Computed values

CuAu-ordered Ga2PAs [P-4m2], +1% biaxial strain in the (001) plane by DFT (LDA) → ΔE vs. the undeformed cell 1.722 meV per atom, mean in-plane normal stress in the tension-positive convention 1.285 GPa